Simulation summary

Crystal	Case	Method	Minimum interatomic distance between H of the adsorbed molecule and Mo of the substrate surface [Å]	z(Mo, precursor) − z(top heavy atom, undisturbed layer) [Å]	net Bader charge on the adsorbed molecule [e]
bare Mo(110) slab	tetrakis(dimethylamido)molybdenum adsorbed on a full inhibitor layer of acetylacetone (enol) (bound by Hacac → C5H7O2* + ½ H2; 3.3 per nm²), less one molecule per cell,, 1.54 nm² of surface per supercell	r2SCAN+rVV10	3.12	3.1	0.26